Task: estimate the LDA result for tetragonal Ti2C (dititanium carbide) (space group I4_1/amd).
Answer: density of states N(E) averaged over approximately EF ± 0.4 eV 0.545 states/eV per atom

Task: estimate the PBEsol result for a neutral Co antisite on the Se site (next to 2 Co, 1 Cu and 1 Pd) in rhombohedral Co3Pd2CuSe8 (space group R3m) (periodic cell with 28 atoms).
Answer: avg. 1NN radial relaxation around the defect (+ outward, − inward) -0.002 Å and maximum host-atom displacement 0.059 Å

Q: What does MS-PBEl give for orthorhombic Ba2Sr2HfTiS8 (space group Amm2) (remark: doubtful: it includes the strain energy of another functional's geometry)?
A: The formation energy from the elements is -1.86 eV per atom.

Task: estimate the r²SCAN+rVV10 result for a Fe-for-vanadium substitution (site 1 of 7) in orthorhombic V15Mn (space group Cmmm) (substituted fraction x = 1/30).
Answer: density of states N(E) averaged over approximately EF ± 0.4 eV 1.318 states/eV per atom

Task: estimate the HSE06 result for a (11-20) slab of rhombohedral La2CoRhO6 (space group R-3) (t_film = 11.2 Å).
Answer: net magnetic moment μ 0.40 μB per atom

Q: What does HSE06 give for tetragonal HgMoIr2 (space group P4/mmm)?
A: The density of states N(E) averaged over approximately EF ± 0.4 eV is 0.451 states/eV per atom, the modulus of rigidity (Hill average) is 108.2 GPa, the E_VRH is 282.0 GPa, the elastic constant C11 is 468.5 GPa, the elastic constant C12 is 130.6 GPa and the elastic constant C13 is 154.5 GPa.

Q: What does optB88-vdW give for a Cd-for-Ag substitution in cubic Ag3SO4F (space group P-43m) (substituted fraction x = 1/12) (remark: doubtful: it includes the strain energy of another functional's geometry)?
A: The substitution energy is -0.85 eV.

Task: estimate the PBEsol result for Au substituting for Pd in MgSc4PdCu2 (space group R-3m) (1 in 4).
Answer: density of states N(E) averaged over approximately EF ± 0.4 eV 0.864 states/eV per atom

Task: estimate the r²SCAN+SOC result for orthorhombic BiAsSe (space group Pnma).
Answer: density of states N(E) averaged over approximately EF ± 0.4 eV 0.096 states/eV per atom

Q: What does HSE06 give for a (100) slab of tetragonal CsNaPo (space group P4/nmm) (t_film = 5.4 Å)?
A: The mean nearest-neighbour distance is 3.300 Å, the height difference between the highest and lowest nuclei in the film is 3.436 Å and the minimum distance between any two atoms is 3.097 Å.

Q: What does optB88-vdW give for hexagonal Ti6PtTe2 (space group P-62m)?
A: The density of states N(E) averaged over approximately EF ± 0.4 eV is 0.858 states/eV per atom.

Task: estimate the r²SCAN+D3(BJ) result for an ultrathin sheet of monoclinic In3GaSe3S (space group Pm) (1L nanosheet) (remark: doubtful).
Answer: ionization energy 6.13 eV

Q: What does SOGGA11 give for In substituting for Si in BaSr2MgSi2O8 (space group P-3m1) (1 in 6)?
A: The total magnetization of the cell is 1 μ_B and the maximum spin magnetic moment on a single atom is 0.422 μ_B.

Task: estimate the r²SCAN+rVV10 result for a (010) slab of monoclinic MgCd4Se2Te3 (space group Cm) (t_film = 6.7 Å).
Answer: calculated Eg 2.03 eV

Task: estimate the BEEF-vdW result for monoclinic BaMgAl2 (space group C2/m).
Answer: volume 29.7 Å3/atom

Q: What does vdW-DF-cx give for a (100) slab of tetragonal Ca3Ag2 (space group P4/mbm) (t_film = 8.0 Å)?
A: The work function is 2.98 eV.